Compound & System & Method & Remark & Result \\
\hline
rearranged form of amorphous Al2O3 with F, then modified (O replaced by 2 F: 0.9 per nm²) & recoil ejection of AlF from the surface, kick along the outward normal to the group AlF as a whole with ligands that it shared with its neighbours, which has 3 Al-O, 1 Al-F and 1 F-Al bonds to the surface and whose Al lies 3.95 Å below the highest atom, 1.11 nm² cell at 0 K & r²SCAN molecular dynamics & not checked against measurements; it probably has to squeeze past another atom; a weaker kick sends it skimming sideways, and might free it in the end; a learned potential made the glass; the threshold for a recoil of one of its atoms alone could be quite different & threshold recoil energy 27.1 eV; ratio of the threshold recoil energy to the frozen-atom removal energy 1.91 \\
HBr-modified monoclinic HfO₂(1̄11) (0.8 HBr/nm², starting from the bare surface) & recoil ejection of HfBr from the surface, collective kick of the HfBr unit (shared ligands in) along the surface normal, outward, 6 Hf–O and 2 Br–Hf bonds to the surface, Hf at −2.03 Å relative to the highest atom, 1.31 nm² cell, 0 K & r²SCAN molecular dynamics & not checked against measurements; it probably comes clear as an ion, and the cost of making it neutral is counted; it passes close to another atom; the threshold for a recoil of one of its atoms alone could be quite different & threshold recoil energy (at which the Hf leaves as HfBrO2) 22.3 eV \\